First-principles data

RPBE//r²SCAN+rVV10 gives the initially clean α-Al2O3(0001) surface with 2.9 O atoms per nm² each replaced by 2 Cl (1.37 nm² cell) a shift of the vacuum level from the unmodified surface, relative to the potential deep in the slab of 2.61 eV.
rev-vdW-DF2//r²SCAN+rVV10 gives partially Br-substituted Si(100)-(2×1):H (one H per dimer atom, 6.8 H nm⁻² exchanged for Br) (1.18 nm² cell) (remark: r2SCAN+rVV10 missed its lab check on level shifts) a shift of the vacuum level from the unmodified surface, relative to the potential deep in the slab of 0.76 eV.
RPBE//r²SCAN+rVV10 gives initially clean a-InGaZnO4 after O → 2 Cl exchange at 0.9 O sites per nm² (1.16 nm² cell) (remark: one patch of a glass that a learned potential made) a shift of the vacuum level from the unmodified surface, relative to the potential deep in the slab of 0.22 eV.
rev-vdW-DF2//r²SCAN+rVV10 predicts that a rearranged form of bare monoclinic HfO2(001), after replacing 5.7 O per nm² by S (1.05 nm² cell) (remark: a rebuilt layer, which a real surface needn't reach) has a shift of the vacuum level from the unmodified surface, relative to the potential deep in the slab of 0.76 eV.
rev-vdW-DF2//r²SCAN+rVV10 gives a rearranged variant of OH/a-SiO2 after 4.1 F-for-OH substitutions per nm² (1.45 nm² cell) (remark: a rebuilt layer, which a real surface needn't reach; one patch of a glass that a learned potential made) a shift of the vacuum level from the unmodified surface, relative to the potential deep in the slab of 0.92 eV.
RPBE//r²SCAN+rVV10 gives initially unpassivated, dimerized germanium (100) in the buckled p(2×2) structure, after adsorbing 12.5 hydrogen atoms per nm² (1.28 nm² cell) (remark: a rebuilt layer, which a real surface needn't reach; r2SCAN+rVV10 missed its lab check on level shifts) a shift of the vacuum level from the unmodified surface, relative to the potential deep in the slab of -0.09 eV.
r²SCAN+rVV10 predicts that initially bare InP(110), after adsorbing 4.1 F per nm² (1.47 nm² cell) (remark: a rebuilt layer, which a real surface needn't reach; this method missed its lab check on level shifts) has a shift of the vacuum level from the unmodified surface, relative to the potential deep in the slab of 0.05 eV.
r²SCAN+rVV10 gives initially bare rutile TiO2(110), after adsorbing 7.8 HBr per nm² (1.15 nm² cell) (remark: sensitive to the slab's thickness) a shift of the vacuum level from the unmodified surface, relative to the potential deep in the slab of 1.13 eV.
r²SCAN+rVV10 gives 4H-SiC(0001) with 3.1 F atoms/nm² in place of OH in an initial monolayer of one OH per surface Si (0.98 nm² cell) (remark: on the hexagonally stacked one of this polytype's two terraces; the starting surface has a lower form; this method missed its lab check on level shifts) a shift of the vacuum level from the unmodified surface, relative to the potential deep in the slab of 0.49 eV.
rev-vdW-DF2//r²SCAN+rVV10 gives initially bare β-Si3N4(10-10), after adsorbing 3.0 HCl per nm² (1.32 nm² cell) (remark: a rebuilt layer, which a real surface needn't reach) a shift of the vacuum level from the unmodified surface, relative to the potential deep in the slab of -0.44 eV.
HSE06//r²SCAN+rVV10 predicts that initially bare bixbyite Y2O3(111), after adsorbing 1.5 HCl per nm² (1.94 nm² cell) has a shift of the vacuum level from the unmodified surface, relative to the potential deep in the slab of 0.21 eV.
rev-vdW-DF2//r²SCAN+rVV10 predicts that initially bare wurtzite ZnO(10-10) with 0.7 O/nm² each replaced by 2 F (1.34 nm² cell) has a shift of the vacuum level from the unmodified surface, relative to the potential deep in the slab of 0.22 eV.
r²SCAN+rVV10 predicts that F adsorbed on clean AlN(10-10), coverage 2.2 nm⁻² (0.93 nm² cell) has a shift of the vacuum level from the unmodified surface, relative to the potential deep in the slab of 1.15 eV.
HSE06//r²SCAN+rVV10 predicts that the Si0.5Ge0.5(100)-(2×1):Cl surface (one Cl on each dimer atom) with 6.5 O per nm² then adsorbed (1.23 nm² cell) (remark: a rebuilt layer, which a real surface needn't reach; one random arrangement of the alloy; r2SCAN+rVV10 missed its lab check on level shifts) has a shift of the vacuum level from the unmodified surface, relative to the potential deep in the slab of -0.19 eV.
r²SCAN+rVV10 gives OH-terminated MgO(111) (initial bridging hydroxyl density 13.1 nm⁻²) with HF adsorbed at a coverage of 4.4 nm⁻² (0.92 nm² cell) (remark: a rebuilt layer, which a real surface needn't reach) a shift of the vacuum level from the unmodified surface, relative to the potential deep in the slab of 2.48 eV.
RPBE//r²SCAN+rVV10 predicts that the clean (10-10) surface of GaN following HCl adsorption to a coverage of 6.1 molecules/nm² (0.99 nm² cell) has a shift of the vacuum level from the unmodified surface, relative to the potential deep in the slab of 1.69 eV.